First-principles data

r2SCAN+U predicts that rhombohedral zinc nickel oxide (ZnNiO2) [#166] has a formation enthalpy of -1.41 eV atom⁻¹.
G0W0 with spin-orbit coupling gives rhombohedral CdInAsS [#160] a computed E_gap of 0.84 eV.
r2SCAN+rVV10 gives ZnAl2Te4 [I-4] a magnetic moment of 0.00 μB per atom.
r²SCAN predicts that C15 HfW2(211) surface [#227] has a surface energy γ of 3.36 J m⁻².
r²SCAN predicts that Y2Pt8B [Amm2] has a magnetic moment of 0.00 μB per atom.
r²SCAN gives the (103) surface of tetragonal thorium cobalt germanide (ThCo2Ge2) [#139] a workfunction of 3.96 eV.
Boltzmann equation in the hybrid HSE06, with Os's mass set to 21.6 predicts that OsAl3 [P42/mnm] (temperature: 300, mass of: Os, mass: 21.6) has an average κ_L at 300 K (HSE06 BTE, one element's mass modified) of 13.50 W/mK, a phonon thermal conductivity κ_ph in the best heat-conducting direction at 300 K from HSE06 Boltzmann transport, with the mass of one atomic species altered of 13.67 W/mK, a lowest directional κ_L at 300 K from the HSE06 phonon Boltzmann transport equation with one element's mass modified of 13.16 W/mK, a HSE06 BTE anisotropy factor of κ_lat (max/min over directions) at T = 300 K with the mass of one atomic species changed of 1.04, a directionally averaged lattice thermal conductivity of the isotopically pure crystal at 300 K from the Boltzmann transport equation using HSE06, with an altered atomic mass for one element of 13.51 W/mK and a mean relative phonon linewidth at 300 K (BTE, HSE06, one element's mass changed) of 0.91 %.
HSE06 predicts that orthorhombic barium zinc chloride (BaZnCl4) [#60] has a computed E_gap of 6.22 eV.
isotropic Eliashberg theory in r2SCAN gives cubic Tb-Cu-Hg compound TbCu4Hg [#216] a superconducting T_c within the isotropic approximation to Eliashberg theory of 0.0 K.
HSE06 gives cubic Ca3SbP [#221] a computed smallest valence-to-conduction band separation at the same k-point of 1.22 eV.
HSE06 predicts that monoclinic ordered AgGaSe0.5S1.5 [#5] has a V/N of 22.6 Å3/atom.
G0W0@r2SCAN gives orthorhombic bismuth indium telluride (BiIn2Te3) [#71] a quasiparticle band narrowing at the Fermi energy (G₀W₀ on top of r²SCAN) of -2 %, a width of the occupied bands in r²SCAN-based single-shot GW of 6.60 eV and a quasiparticle residue Z_F at the Fermi surface in G₀W₀ starting from r2SCAN of 0.737.